Calculated properties

Task: estimate the r2SCAN result for MgAlCrS4 (Imma) (at 300 K).
Answer: median mean free path (MFP) of heat-conducting phonons 100 nm, median group velocity of heat-carrying phonons 3.7 km s⁻¹ and median phonon scattering time for heat-carrying modes 24 ps

Q: What does r2SCAN+SOC give for electrons in YCu2InO4 (P-3m1) (remark: The undoped crystal's own electrons and holes change the coefficient by 10 μV/K or more up to 10¹⁸ per cm³ at 900 K, and the second set's often at heavier doping and lower temperature too. Those values hang on the gap, and on giving electrons and holes the same relaxation time. r2SCAN usually makes a gap too narrow. HSE06 gives these bands a gap of 1.89 eV)?
A: The Seebeck coefficient S at T = 600 K and doping concentration 1e+18 cm⁻³ is -518 μV K⁻¹, the Seebeck coefficient S at T = 600 K and doping concentration 1e+19 cm⁻³ is -323 μV K⁻¹ and the Seebeck coefficient S at T = 600 K and doping concentration 1e+20 cm⁻³ is -141 μV K⁻¹.

Q: What does r2SCAN give for AlN (aluminum nitride) (temperature: 600 K)?
A: The cubic force at classical thermal amplitudes (% of harmonic) is 18, the percent of heat-carrying phonon scattering due to four-phonon processes is 5 and the percentage contribution of tunneling to thermal conductivity is 0.00.

Task: estimate the r2SCAN+rVV10 result for 1T-titanium ditelluride (P3̄m1).
Answer: S11 + S12 at 0 K 11.5 1/TPa, S13 at 0 K -5.57 1/TPa and S33 at 0 K 36.0 1/TPa

Q: What does HSE06+SOC give for positive charge carriers (holes) in ThB₂O₅ (C2/c)?
A: The Seebeck coefficient S at T = 300 K and doping concentration 1e+18 cm⁻³ is 672 μV K⁻¹, the Seebeck coefficient S at T = 300 K and doping concentration 1e+19 cm⁻³ is 474 μV K⁻¹, the Seebeck coefficient S at T = 300 K and doping concentration 1e+20 cm⁻³ is 283 μV K⁻¹ and the Seebeck coefficient S at T = 300 K and doping concentration 1e+21 cm⁻³ is 126 μV K⁻¹.

Q: What does HSE06+SOC give for electrons in the conduction band of ordered BaTe₀.₅Se₀.₅ (Pmmn)?
A: The Seebeck coefficient S at T = 900 K and doping concentration 1e+18 cm⁻³ is -633 μV K⁻¹, the Seebeck coefficient S at T = 900 K and doping concentration 1e+19 cm⁻³ is -435 μV K⁻¹, the Seebeck coefficient S at T = 900 K and doping concentration 1e+20 cm⁻³ is -242 μV K⁻¹ and the Seebeck coefficient S at T = 900 K and doping concentration 1e+21 cm⁻³ is -85 μV K⁻¹.

Q: What does r2SCAN give for La₂N₂Se (C2/c)?
A: The u_rms(Se) along a at 298 K is 0.079 Å, the rms displacement of Se along the b axis at 298 K is 0.087 Å and the rms displacement of Se along c at 298 K is 0.084 Å.

Q: What does r2SCAN+SOC give for electrons in the conduction band of Sr₂GeO₄ (strontium orthogermanate) (Fddd)?
A: The maximum S²σ/τ at 300 K is 2.7 ×10¹⁰ W/(m K² s), the maximum S²σ/τ at 600 K is 7.4 ×10¹⁰ W/(m K² s) and the maximum S²σ/τ at 900 K is 13 ×10¹⁰ W/(m K² s).

Task: estimate the r2SCAN+SOC result for ordered Ga₀.₅Al₀.₅Sb (P4̄m2) (remark: The undoped crystal's own electrons and holes change the coefficient by 10 μV/K or more up to 10¹⁸ per cm³ at 600 K and up to 10¹⁹ at 900 K, and the second set's often at heavier doping and lower temperature too. Those values hang on the gap, and on giving electrons and holes the same relaxation time. r2SCAN usually makes a gap too narrow. HSE06 gives these bands a gap of 0.86 eV).
Answer: intrinsic electrical conductivity in the a direction divided by the relaxation time at 300 K 2.8e-05 ×10¹⁸ per Ω m s, intrinsic electrical conductivity in the a direction divided by the relaxation time at 600 K 0.018 ×10¹⁸ per Ω m s, intrinsic electrical conductivity in the a direction divided by the relaxation time at 900 K 0.21 ×10¹⁸ per Ω m s, undoped electrical conductivity over relaxation time along the c axis at 300 K 2.8e-05 ×10¹⁸ per Ω m s, undoped electrical conductivity over relaxation time along the c axis at 600 K 0.018 ×10¹⁸ per Ω m s and undoped electrical conductivity over relaxation time along the c axis at 900 K 0.20 ×10¹⁸ per Ω m s

Q: What does r2SCAN+SOC give for lead selenide (PbSe₃) (P2₁/m) (remark: The undoped crystal's own electrons and holes change the coefficient by 10 μV/K or more up to 10¹⁸ per cm³ at 300 K, up to 10¹⁹ at 600 K and up to 10²⁰ at 900 K, and the second set's often at heavier doping and lower temperature too. Those values hang on the gap, and on giving electrons and holes the same relaxation time. r2SCAN usually makes a gap too narrow. HSE06 gives these bands a gap of 0.39 eV)?
A: The intrinsic charge-carrier density (n_i, 300 K) is 1.3e+17 cm⁻³, the intrinsic charge-carrier density (n_i, 600 K) is 5.7e+18 cm⁻³ and the intrinsic charge-carrier density (n_i, 900 K) is 3e+19 cm⁻³.

Q: What does r2SCAN give for Ag₂ScAsSe₄ (Imma) (remark: has imaginary modes; without LO-TO splitting)?
A: The highest phonon wavenumber at q = 0 (without LO–TO splitting) is 249 1/cm.

Task: estimate the r2SCAN result for magnesium rhodium zinc silicide (MgRh₄Zn₂Si) (P4/mmm).
Answer: bulk resistivity at room temperature 4.6 μΩ·cm